Compound; Symmetry; System; Theory; Remark; Result
ruthenium monosilicide; Pm-3m, cubic; cobalt diffusion by exchange with a vacancy, on the Ru sublattice, in a pair with one Ru vacancy; DFT (r2SCAN); "this method missed its lab check; an upper bound"; activation energy of diffusion at a fixed vacancy concentration 3.70 eV
diamond-cubic germanium; -; Mo_Ge, at the experimental lattice, charge 0, S = 1, approximate Td symmetry; hybrid DFT (HSE06); -; "net spin on all the Ge atoms 0.01 electrons; net spin on all the Mo atoms 1.99 electrons"
a free-standing (100) film of 6 cation layers cut from polar orthorhombic (Pca21) HfO2; -; polar axis c, 1×2 cell, bare, doped with 1 N for O and 1 F for O per 51 Å² cell, dopants in the second cation layer; PBEsol on r²SCAN+rVV10 geometries; "the same calculation in r2SCAN+rVV10 missed its lab check; the doped film is only metastable; the doped film is only metastable with the dopants in the middle"; segregation energy from the film's middle (negative if favorable) -0.133 eV per N
HF-mediated Ge–Si bond scission in the SiGe model cluster Ge(SiH3)(OH)F-SiH3 in water; -; 1 M etchant, 3 more waters treated explicitly, associative channel, distinct from the lowest-lying path found; ωB97M-V/SMD//B3LYP-D4; "this method missed its lab check; ωB97M-V's barriers for Ge and SiGe are far above those from measured etch rates"; Gibbs energy barrier at 25 °C (largest rise from the reactants or any minimum reached first) 159.0 kJ/mol
gas-phase protolysis MnCp2 + HCl → MnCpCl + CpH; -; -; ωB97M-V//ωB97X-D3(BJ); "this method missed its lab check on activation energies; a ground state's spin is unsure; a lower saddle may exist"; activation enthalpy at 298 K (from separated reactants, sextet path) 7.7 kJ/mol
Si diffusion along the Σ3 (110) twist grain boundary in bcc W; -; -; DFT-PBEsol; the same calculation in r2SCAN missed its lab check; "energy of the substitutional Si above the most stable state of Si there 0.00 eV; energy of the pair of substitutional Si and a vacancy on W sites above the most stable state of Si there 2.60 eV"
adsorbate-free Al(111); -; "C atom (in C6MoO5; bonded to Mo, and to 3 Al of the surface) of reacted Mo(CO)6 (split into C6MoO5 (on Al) and O (on Al)), adsorbed at an areal density of 0.91/nm²"; r²SCAN ΔSCF on r²SCAN+rVV10 geometries; "not checked against measurements; other products may be lower"; "core-level C 1s binding-energy shift (relative to C bonded to O and Mo in gaseous hexacarbonylmolybdenum, after adding the adsorbate-free surface's work function) -7.96 eV; initial-state part of the C 1s shift (relative to C bonded to O and Mo in gaseous hexacarbonylmolybdenum, after adding the adsorbate-free surface's work function) -4.27 eV; final-state (screening) part of the C 1s shift (relative to C bonded to O and Mo in gaseous hexacarbonylmolybdenum, after adding the adsorbate-free surface's work function) -3.69 eV"
non-crystalline Ga-Zn oxide of metal composition Ga:Zn = 1:2; -; "O atom (of a hydroxyl; neighbours Ga at 1.88 Å (which has 4 O), Zn at 1.98 Å (4 O), Zn at 2.24 Å (5 O); H at 1.003 Å; 1.0 Å from the defect) at interstitial H (charge +1; as a hydroxyl; nearest metals Ga at 2.4 Å, Zn at 2.5 Å, Zn at 2.5 Å, Zn at 2.6 Å and Zn at 2.8 Å), broadening width 1 eV, energies corrected to reproduce the experimental peak in ZnO"; r²SCAN with a full core hole; "such values missed their lab check; a learned potential made the glass; includes a lasting rearrangement of the glass"; "onset of the O K-edge absorption (where the cross-section reaches 0.25 Mb) 534.27 eV; centroid of the O K-edge absorption (over 528 to 548 eV) 539.64 eV; peak energy of the O K-edge absorption (1st of 2 peaks) 537.1 eV; peak energy of the O K-edge absorption (2nd of 2 peaks) 539.5 eV"
wurtzite aluminium nitride; -; (Y_Al + Mg_Al) complex, most stable configuration of each charge state; hybrid DFT (HSE06); not checked against measurements; "lowest principal value of the elastic dipole (positive if it expands the crystal) (charge -1, Fermi level at the valence band top) 10.5 eV; middle principal value of the elastic dipole (positive if it expands the crystal) (charge -1, Fermi level at the valence band top) 29.7 eV; highest principal value of the elastic dipole (positive if it expands the crystal) (charge -1, Fermi level at the valence band top) 30.8 eV"
A-type lanthanum sesquioxide; -; Ni_La, μ_tot(q = -1) = 2 μB, μ_tot(q = -2) = 1 μB, q = -1 in a metastable atomic configuration; DD-r²SCAN + one-dimensional multiphonon theory with HSE06 coupling; "it has rearranged away from the named sites; such values missed their lab check badly, and real capture can be far faster"; direct multiphonon capture cross-section at 300 K (electron capture at charge -1) 3.9e-18 cm²
amorphous In-Zn oxide (In:Zn = 5:1); -; "O atom (of a hydroxyl; neighbours In at 2.23 Å (which has 5 O), In at 2.23 Å (5 O), In at 2.27 Å (6 O); H at 0.988 Å; 0.99 Å from the defect) at interstitial H (charge +1; as a hydroxyl; nearest metals In at 2.6 Å, In at 2.8 Å, In at 2.9 Å, In at 2.9 Å and In at 3.1 Å), 1 eV broadening, energy scale calibrated to ZnO's measured peak"; r²SCAN with a full core hole; "such values missed their lab check; a learned potential made the glass"; "onset of the O K-edge absorption (where the cross-section reaches 0.25 Mb) 533.42 eV; centroid of the O K-edge absorption (over 528 to 548 eV) 539.32 eV; peak energy of the O K-edge absorption (1st of 2 peaks) 537.5 eV; peak energy of the O K-edge absorption (2nd of 2 peaks) 545.6 eV"
trinickel silicide; Pm-3m, cubic; hafnium diffusion by exchange with a vacancy, initial Hf substitution on the Ni sublattice with an Ni vacancy, most stable pair places Hf on a Si site, chemical-potential bounds set by the pure elements or zero vacancy formation energy, no other compounds considered; DFT (r2SCAN); "this method missed its lab check; an upper bound; diffusion in real samples may be far faster"; "activation energy of diffusion with equilibrium vacancies (Ni-rich) 2.30 eV; activation energy of diffusion with equilibrium vacancies (Si-rich) 1.72 eV"
amorphous InGaZnO4 (cooled at 3 K/ps); -; "In atom (neighbours O at 2.07, 2.15, 2.18, 2.19, 2.22 and 2.24 Å; nearest metal Zn at 3.02 Å; 3.31 Å from the defect) at an O vacancy with one H 4.1 Å away (charge 0; as H on metal; the missing O was bonded to 1 In, 1 Ga and 1 Zn; the metals nearest to the vacant site are In at 2.2 Å, Zn at 2.3 Å, In at 2.5 Å, Zn at 2.5 Å and Zn at 3.2 Å)"; HSE06 on r²SCAN geometries; "a learned potential made the glass; the structure isn't a minimum in HSE06; it may ionize in a larger cell; this form is never the stable one in HSE06"; "net s spin on the atom (in its PAW sphere) 0.006 electrons; net p spin on the atom (in its PAW sphere) 0.002 electrons; net d spin on the atom (in its PAW sphere) 0.000 electrons"
ordered Mg0.75Cd0.25Te; P-43m, cubic; W_i, ordered alloy; r²SCAN+rVV10 with HSE06 band edges; a lower state may be missing; "zero phonon line (hole capture at charge +1) 1.43 eV; relaxation energy (hole capture at charge +1) 0.21 eV; mean phonon energy (hole capture at charge +1) 26 meV; lower bound on the Huang Rhys factor (hole capture at charge +1) 7.9; classical barrier to nonradiative capture (hole capture at charge +1) 1.78 eV; emission width at 300 K (hole capture at charge +1) 0.26 eV"
non-crystalline In-Zn oxide of metal composition In:Zn = 2:1; -; "O atom (bonded to 4 In; 2.84 Å from the defect) at an O vacancy (charge +2; the missing O was bonded to 3 In; nearest metals In at 1.9 Å, In at 2.2 Å, In at 2.5 Å, In at 3.0 Å and In at 3.2 Å)"; DFT (r2SCAN); "such values missed their lab check; a learned potential made the glass"; "quadrupole coupling C_Q of ¹⁷O -3.36 MHz; field-gradient asymmetry η 0.03"
bilayer of SnSSe (Se-Sn-S from the bottom) on GaSe midway between AbbA BaC and AbbA CbA stacking; -; stacking listed bottom to top, anions in uppercase, layers strained to a common in-plane lattice constant; HSE06-D3(BJ) on r²SCAN+rVV10 geometries; "not checked against measurements; sensitive to the layer spacing, which this method didn't relax"; energy relative to AbbA BaC stacking 21.13 meV per unit cell
Nb6 cluster on Ir(111); -; most stable configuration found, no reaction with the surface; RPBE; the same calculation in r2SCAN+rVV10 missed its lab check; "binding energy per atom against isolated adatoms (positive if bound) -0.32 eV; energy to detach one atom as an isolated adatom -0.30 eV; energy per atom relative to the bulk metal 0.13 eV; binding energy per atom against free atoms (positive if bound) 6.25 eV; energy to split into adsorbed clusters of 4 and 2 atoms -0.05 eV; energy to split into adsorbed clusters of 3 and 3 atoms 0.02 eV"
ferroelectric t-BaTiO3(001) (space group P4mm) between O-terminated IrO2(110) electrodes in short circuit; -; 11 cation planes thick, ending in BaO, rutile IrO2 strained to fit the film, single domain, polarity named as it started, planes counted from the interface that the polarization points away from; r²SCAN+rVV10; "not checked against measurements; the film didn't stay uniform, so its phase and any polarization are only the starting ones; an interface reacted"; "mean cation Bader charge in cation plane 7 1.56 e; mean cation Bader charge in cation plane 8 2.29 e; mean cation Bader charge in cation plane 9 1.56 e; mean cation Bader charge in cation plane 10 2.25 e; mean cation Bader charge in cation plane 11 1.59 e"
the aqueous cleavage of the Si-Cl bond of Si(SiH3)3-Cl (a cluster model of silicon after a halogen's etch) by HF2⁻; -; 1 further explicit water, etchant at 1 mol/L, associative path; DLPNO-CCSD(T)/CBS//B3LYP-D4 plus ωB97M-V/SMD solvation; "this method missed its lab check; no saddle was found, so a constrained structure stands in for it; with so few waters the separated reactants lie too high, so the etchant seems too reactive"; Gibbs energy of the second transition state relative to the separated reactants (Si-Cl breaks, 25 °C) -6.8 kJ/mol
reaction Si2H6* → SiH3SiH2* + H* on Si-terminated IrSi(011) (axes b < a < c) precovered with 4.4 PF3 per nm²; -; periodic surface cell of 1.57 square nanometres; optB88-vdW//rev-vdW-DF2; "the same calculation in rev-vdW-DF2 missed its lab check on clean surfaces' barriers; the saddle has no imaginary mode on a rigid slab"; activation barrier from the adsorbed reactant 0.26 eV
layered hexagonal (held flat) GaN with Mg on 6.25% of the cation sites and W on 2.08% of the cation sites; -; stress-free, one quasi-random Ga44Mg3WN48 cell; DFT (r2SCAN); not checked against measurements; "lattice constant a 3.323 Å; lattice constant c 4.708 Å"
bare Co(0001) substrate; -; ordered monolayer of the thiol C12H26S (R-SH → RS* + ½ H2, R = dodecyl), packing density 3.81 molecules/nm², 1 per supercell; r²SCAN+rVV10 on rev-vdW-DF2 geometries; not checked against measurements; "reaction energy per molecule (from the uncoated surface and the gas, negative if favourable) -2.70 eV; work function of the uncoated surface 5.12 eV"
moly disulfide; P63/mmc, hexagonal; 2H, uniaxial tensile stress along [10-10]; r²SCAN+rVV10; -; "strain energy (at 15% tensile strain) 201.2 meV/atom; strain energy (at 17.5% tensile strain) 260.4 meV/atom; strain energy (at 20% tensile strain) 323.4 meV/atom; strain energy (at 22.5% tensile strain) 389.1 meV/atom; strain energy (at 25% tensile strain) 456.1 meV/atom; strain energy (at 27.5% tensile strain) 523.1 meV/atom"
monoclinic ZrO2; P21/c; N on O's site, on the O site with 3 Zr neighbours at a mean 2.09 Å, net spin 0 μB at charge +1 and 1 μB at charge 0; DFT (r2SCAN); "one charge is never the lowest (negative U); a lower electronic state was found; one vibration describes it poorly; such values missed their lab check"; "Huang Rhys factor (charge +1, from the geometry of charge 0) 24; effective phonon energy (charge +1, along the +1/0 configuration coordinate) 71 meV; effective phonon energy (charge 0, along the +1/0 configuration coordinate) 37 meV"